DFT results

compound & system & method & remark & result \\
\hline
Si–Co–Si-terminated CoSi2(111) dosed from the pristine state to 0.9 adsorbed N per nm² & 1.10 nm² surface cell & r2SCAN+rVV10 & a rebuilt layer, which a real surface needn't reach; r2SCAN+rVV10's magnetism here may be an artefact & initial-state mean Bader charge of the surface cobalt atoms that go on to bond 1 added N -1.02 e; ⟨q_Bader⟩ after modification, surface Co coordinated by 1 added N -0.18 e; average backbond length to Si before the modification for surface Co bound to 1 of the added N (intact backbonds only) 2.293 Å; mean bond distance from surface Co carrying 1 added N to its back-bonded Si neighbors, intact bonds, after modification 2.343 Å \\
Br/Nb(110) with 1.1 Br atoms nm⁻² adsorbed on the originally clean surface & 0.92 nm² surface cell & r2SCAN+rVV10 & - & initial-state mean Bader charge of the surface niobium atoms that go on to bond 1 added Br -0.10 e; ⟨q_Bader⟩ after modification, surface Nb coordinated by 1 added Br 0.08 e; mean interatomic distance, prior to modification, along the Nb–Nb back bonds that stay intact, for surface Nb binding 1 added Br 2.827 Å; mean interatomic distance along intact Nb–Nb back bonds in the modified surface, for surface Nb binding 1 added Br 2.853 Å \\
fluorinated monoclinic-phase HfO2(-111) in a rearranged configuration with surface fluorine, at an adsorbed HF loading of 4.6/nm² & 1.31 nm² surface cell & r2SCAN+rVV10 & a rebuilt layer, which a real surface needn't reach & average Bader atomic charge before the modification, for lifted surface O bonded to 2 of the added H -1.33 e; mean Bader charge on the modified surface, lifted O bonded to 2 added H -1.23 e; mean bond length before surface treatment for the retained back bonds to hafnium of a lifted surface oxygen atom binding 2 added H 2.018 Å; average length of the intact O–Hf back bonds after surface modification (lifted surface O bonded to 2 added H) 2.234 Å \\
initially clean diamond(100)-(2×1) with symmetric dimers after adsorption of 19.8 Cl atoms per nm² & 1.01 nm² surface cell & r2SCAN+rVV10 & a rebuilt layer, which a real surface needn't reach; r2SCAN+rVV10's magnetism here may be an artefact & average Bader atomic charge before the modification, for lifted surface C bonded to 1 of the added Cl 0.01 e; mean Bader charge on the modified surface, lifted C bonded to 1 added Cl 0.14 e; average length of the intact C–C back bonds before surface modification, for a lifted surface C that binds 1 added Cl 1.507 Å; mean length after the modification step of the back bonds to carbon that remain intact, at a lifted surface carbon atom bonded to 1 of the added chlorine atoms 1.461 Å \\
hydroxylated α-Al2O3(1-102), with 4.1 terminal OH and 4.1 bridging OH per nm², after adsorbing 3.3 HF per nm² & 1.22 nm² surface cell & r2SCAN+rVV10 & the starting surface has a lower form & initial-state mean Bader charge of the surface aluminum atoms that go on to bond 1 added F 2.60 e; ⟨q_Bader⟩ after modification, surface Al coordinated by 1 added F 2.61 e; average backbond length to O before the modification for surface Al bound to 1 of the added F (intact backbonds only) 1.969 Å; mean bond distance from surface Al carrying 1 added F to its back-bonded O neighbors, intact bonds, after modification 1.919 Å \\
N/Ag(111) with 1.2 N atoms nm⁻² adsorbed on the originally clean surface & 0.86 nm² surface cell & r2SCAN+rVV10 & - & initial-state mean Bader charge of the surface silver atoms that go on to bond 1 added N -0.02 e; ⟨q_Bader⟩ after modification, surface Ag coordinated by 1 added N 0.17 e; mean interatomic distance, prior to modification, along the Ag–Ag back bonds that stay intact, for surface Ag binding 1 added N 2.881 Å; mean interatomic distance along intact Ag–Ag back bonds in the modified surface, for surface Ag binding 1 added N 2.922 Å \\
F-covered GaAs(110) at a coverage of 4.4 F atoms/nm², starting from the clean surface & 1.35 nm² surface cell & r2SCAN+rVV10 & a rebuilt layer, which a real surface needn't reach & average Bader atomic charge before the modification, for lifted surface Ga bonded to 3 of the added F 0.68 e; mean Bader charge on the modified surface, lifted Ga bonded to 3 added F 1.62 e; mean bond length before surface treatment for the retained back bonds to arsenic of a lifted surface gallium atom binding 3 added F 2.417 Å; average length of the intact Ga–As back bonds after surface modification (lifted surface Ga bonded to 3 added F) 2.409 Å \\
O-substituted NbN(100) (2.6 N per nm² replaced, starting from the bare surface) & 0.78 nm² surface cell & r2SCAN+rVV10 & a rebuilt layer, which a real surface needn't reach & initial-state mean Bader charge of the surface niobium atoms that go on to bond 1 added O 1.76 e; ⟨q_Bader⟩ after modification, surface Nb coordinated by 1 added O 1.59 e; average backbond length to N before the modification for surface Nb bound to 1 of the added O (intact backbonds only) 2.202 Å; mean bond distance from surface Nb carrying 1 added O to its back-bonded N neighbors, intact bonds, after modification 2.170 Å \\
β-Si3N4(0001) with 6.0 OH and 6.0 NH per nm², after adsorbing 5.3 HCl per nm² & 1.50 nm² surface cell & r2SCAN+rVV10 & a rebuilt layer, which a real surface needn't reach; the starting surface has a lower form & initial-state mean Bader charge of the surface silicon atoms that go on to bond 1 added Cl 3.22 e; ⟨q_Bader⟩ after modification, surface Si coordinated by 1 added Cl 3.18 e; average backbond length to N before the modification for surface Si bound to 1 of the added Cl (intact backbonds only) 1.735 Å; mean bond distance from surface Si carrying 1 added Cl to its back-bonded N neighbors, intact bonds, after modification 1.721 Å \\
F/Au(111) with 27.5 F atoms nm⁻² adsorbed on the originally clean surface & 0.87 nm² surface cell & r2SCAN+rVV10 & a rebuilt layer, which a real surface needn't reach & average Bader atomic charge before the modification, for lifted surface Au bonded to 4 of the added F -0.03 e; mean Bader charge on the modified surface, lifted Au bonded to 4 added F 1.54 e \\
GaN(10-10) with one NH2 on each top Ga and one H on each top N, after 2.0 NH2 per nm² are replaced by Br & 0.99 nm² surface cell & r2SCAN+rVV10 & - & initial-state mean Bader charge of the surface gallium atoms that go on to bond 1 added Br 1.69 e; ⟨q_Bader⟩ after modification, surface Ga coordinated by 1 added Br 1.62 e; average backbond length to N before the modification for surface Ga bound to 1 of the added Br (intact backbonds only) 1.954 Å; mean bond distance from surface Ga carrying 1 added Br to its back-bonded N neighbors, intact bonds, after modification 1.929 Å \\
initially bare Rh(100), after adsorbing 27.9 F per nm² & 1.15 nm² cell & r2SCAN+rVV10 & a rebuilt layer, which a real surface needn't reach; its electronic state is in doubt; r2SCAN+rVV10's magnetism here may be an artefact & average Bader atomic charge before the modification, for lifted surface Rh bonded to 6 of the added F -0.04 e; mean Bader charge on the modified surface, lifted Rh bonded to 6 added F 1.65 e; average length of the intact Rh–Rh back bonds before surface modification, for a lifted surface Rh that binds 6 added F 2.678 Å; mean length after the modification step of the back bonds to rhodium that remain intact, at a lifted surface rhodium atom bonded to 6 of the added fluorine atoms 2.866 Å \\
reorganized amorphous SiO2 surface with free OH sites after HCl adsorption to a coverage of 1.4 nm⁻² & 1.45 nm² surface cell & r2SCAN+rVV10 & a rebuilt layer, which a real surface needn't reach; one patch of a glass that a learned potential made & initial-state mean Bader charge of the surface oxygen atoms that go on to bond 1 added H -1.68 e; ⟨q_Bader⟩ after modification, surface O coordinated by 1 added H -1.45 e; average backbond length to Si before the modification for surface O bound to 1 of the added H (intact backbonds only) 1.622 Å; mean bond distance from surface O carrying 1 added H to its back-bonded Si neighbors, intact bonds, after modification 1.610 Å \\
O-covered InP(110) at a coverage of 12.2 O atoms/nm², starting from the clean surface & 1.47 nm² surface cell & r2SCAN+rVV10 & a rebuilt layer, which a real surface needn't reach & initial-state mean Bader charge of the surface phosphorus atoms that go on to bond 4 added O -0.82 e; ⟨q_Bader⟩ after modification, surface P coordinated by 4 added O 3.87 e \\
I-covered Si(111) at 11.7 I atoms/nm², starting from the clean (2×2) reconstruction with adatoms and rest atoms & 1.53 nm² surface cell & r2SCAN+rVV10 & a rebuilt layer, which a real surface needn't reach & initial-state mean Bader charge of the surface silicon atoms that go on to bond 1 added I 0.03 e; ⟨q_Bader⟩ after modification, surface Si coordinated by 1 added I 0.28 e; mean interatomic distance, prior to modification, along the Si–Si back bonds that stay intact, for surface Si binding 1 added I 2.384 Å; mean interatomic distance along intact Si–Si back bonds in the modified surface, for surface Si binding 1 added I 2.390 Å \\
O-covered ZrN(100) at a coverage of 9.5 O atoms/nm², starting from the clean surface & 0.84 nm² surface cell & r2SCAN+rVV10 & a rebuilt layer, which a real surface needn't reach; the slab may be too thin & initial-state mean Bader charge of the surface zirconium atoms that go on to bond 3 added O 1.99 e; ⟨q_Bader⟩ after modification, surface Zr coordinated by 3 added O 2.49 e; average backbond length to N before the modification for surface Zr bound to 3 of the added O (intact backbonds only) 2.293 Å; mean bond distance from surface Zr carrying 3 added O to its back-bonded N neighbors, intact bonds, after modification 2.272 Å \\
S-covered TiN(100) at a coverage of 11.2 S atoms/nm², starting from the clean surface & 0.71 nm² surface cell & r2SCAN+rVV10 & a rebuilt layer, which a real surface needn't reach & initial-state mean Bader charge of the surface titanium atoms that go on to bond 3 added S 1.84 e; ⟨q_Bader⟩ after modification, surface Ti coordinated by 3 added S 1.92 e; average backbond length to N before the modification for surface Ti bound to 3 of the added S (intact backbonds only) 2.118 Å; mean bond distance from surface Ti carrying 3 added S to its back-bonded N neighbors, intact bonds, after modification 2.093 Å \\
initially bare rutile GeO2(110), after replacing 2.8 O per nm² by S & 1.07 nm² cell & r2SCAN+rVV10 & sensitive to the slab's thickness & initial-state mean Bader charge of the surface germanium atoms that go on to bond 1 added S 2.55 e; ⟨q_Bader⟩ after modification, surface Ge coordinated by 1 added S 2.35 e; average backbond length to O before the modification for surface Ge bound to 1 of the added S (intact backbonds only) 1.935 Å; mean bond distance from surface Ge carrying 1 added S to its back-bonded O neighbors, intact bonds, after modification 1.928 Å \\
HF-exposed hydroxylated m-ZrO2(001) (starting surface 7.5 bridging OH/nm², HF uptake 0.9 per nm²) & 1.07 nm² surface cell & r2SCAN+rVV10 & - & initial-state mean Bader charge of the surface zirconium atoms that go on to bond 1 added F 2.65 e; ⟨q_Bader⟩ after modification, surface Zr coordinated by 1 added F 2.74 e; average backbond length to O before the modification for surface Zr bound to 1 of the added F (intact backbonds only) 2.110 Å; mean bond distance from surface Zr carrying 1 added F to its back-bonded O neighbors, intact bonds, after modification 2.174 Å \\
HF/Si0.5Ge0.5(100)-p(2×2) (buckled dimers) at 6.5 HF nm⁻², from the clean surface & 1.23 nm² surface cell & r2SCAN+rVV10 & a rebuilt layer, which a real surface needn't reach; one random arrangement of the alloy & initial-state mean Bader charge of the surface silicon atoms that go on to bond 1 added H 0.10 e; ⟨q_Bader⟩ after modification, surface Si coordinated by 1 added H 0.86 e; mean bond length of the unbroken Si–Ge and Si–Si backbonds after surface modification (surface Si bound to 1 of the added H atoms) 2.377 Å \\
AlN(10-10) with one F on each top Al and one H on each top N, after 3.2 N per nm² are each replaced by 3 F & 0.93 nm² surface cell & r2SCAN+rVV10 & a rebuilt layer, which a real surface needn't reach & average Bader atomic charge before the modification, for lifted surface Al bonded to 2 of the added F 2.53 e; mean Bader charge on the modified surface, lifted Al bonded to 2 added F 2.62 e \\
Ge(111), with one H on each top Ge atom, after replacing 4.8 H per nm² by Br & 1.25 nm² cell & r2SCAN+rVV10 & - & initial-state mean Bader charge of the surface germanium atoms that go on to bond 1 added Br 0.31 e; ⟨q_Bader⟩ after modification, surface Ge coordinated by 1 added Br 0.40 e; mean interatomic distance, prior to modification, along the Ge–Ge back bonds that stay intact, for surface Ge binding 1 added Br 2.438 Å; mean interatomic distance along intact Ge–Ge back bonds in the modified surface, for surface Ge binding 1 added Br 2.440 Å \\
hydroxylated MgO(111) surface (13.1 bridging OH per nm²) after substitution of 6.6 OH per nm² with F & 0.92 nm² surface cell & r2SCAN+rVV10 & - & initial-state mean Bader charge of the surface magnesium atoms that go on to bond 1 added F 1.75 e; ⟨q_Bader⟩ after modification, surface Mg coordinated by 1 added F 1.75 e; average backbond length to O before the modification for surface Mg bound to 1 of the added F (intact backbonds only) 2.067 Å; mean bond distance from surface Mg carrying 1 added F to its back-bonded O neighbors, intact bonds, after modification 2.069 Å \\
surface formed by adsorbing HBr on bare rutile SnO2(110) at an areal density of 2.3 nm⁻² & 1.29 nm² surface cell & r2SCAN+rVV10 & sensitive to the slab's thickness & initial-state mean Bader charge of the surface tin atoms that go on to bond 1 added Br 2.53 e; ⟨q_Bader⟩ after modification, surface Sn coordinated by 1 added Br 2.46 e; average backbond length to O before the modification for surface Sn bound to 1 of the added Br (intact backbonds only) 2.035 Å; mean bond distance from surface Sn carrying 1 added Br to its back-bonded O neighbors, intact bonds, after modification 2.092 Å \\